compound	symmetry	system	theory	remark	result
gas-phase reaction ScCp2(OiPr) → ScCp2 + OiPr	-	-	a collision-limit estimate on r2SCAN-D4//PBE0-D3(BJ)	not checked against measurements	upper bound on log10(k∞/s⁻¹) at 200 °C -27.7; upper bound on log10(k∞/s⁻¹) at 300 °C -19.4; upper bound on log10(k∞/s⁻¹) at 400 °C -13.5
tetragonal Nb5Cu4Si4	I4/m	r2SCAN-optimized geometry	r2SCAN+SOC	-	Sharvin conductance per unit area through the (001) plane 0.297 ×10¹⁵ S/m²; Sharvin conductance per unit area through the (100) plane 0.243 ×10¹⁵ S/m²; Sharvin conductance per unit area through the (110) plane 0.247 ×10¹⁵ S/m²; Sharvin conductance per unit area through the (101) plane 0.292 ×10¹⁵ S/m²; Sharvin conductance per unit area through the (111) plane 0.288 ×10¹⁵ S/m²